First-principles data

We ran LDA on gallium-site cadmium in GaIn2SeTe2 [P3m1] (1 in 4) and found that its electronic DOS in a window of about ±0.4 eV centered on the Fermi energy is 0.370 states/eV per atom. When nitrogen-site carbon (site 6 of 6) in AlN2Y [P3m1] (16.7% C) is calculated with PBE, the total magnetic moment per cell is 0.951 μ_B and the highest spin magnetic moment among all atomic sites is 0.417 μ_B. When In2N4ScY [C2/m] is calculated with PBE, the bulk modulus K is 165 GPa. When a (10-10)-oriented Hf3S3Sb2 surface [P-62m] (18.7 Å film) is calculated with vdW-DF-cx (remark: doubtful: it includes the strain energy of another functional's geometry), the γ_surf is 1.40 J m-2.